Task: estimate the DFT-PBEsol result for CsKNa2Se2 (space group P4mm, No. 99).
Answer: directionally averaged long-wavelength refractive index 2.032

Q: What does DFT-PBEsol give for CsLiZnO2 (space group P3m1, No. 156)?
A: The directionally averaged long-wavelength refractive index is 2.076.

Task: estimate the DFT-PBEsol result for InAlO3 (space group R32).
Answer: directionally averaged long-wavelength refractive index 2.044 and n_e − n_o -0.077

Task: estimate the DFT-PBEsol result for YInN2 (space group I4_1/amd, No. 141).
Answer: directionally averaged long-wavelength refractive index 3.062